First-principles data

At the DFT (r2SCAN) level, interstitial H (charge -1; with two electrons trapped on metals) in amorphous phase of InGaZnO4 (270 K/ps quench) (remark: not checked against measurements; a learned potential made the glass; with the core hole its sign may differ; some sites may ionize in a larger cell; some sites aren't minima in HSE06; most sites include a lasting rearrangement of the glass; most sites are probably less stable than at charge +1) shows a 1σ dispersion of the initial-state O 1s binding energy shift among 34 sites, averaged per site over O within 4 Å of the defect excluding hydroxyls, relative to the same atoms without the defect of 0.12 eV.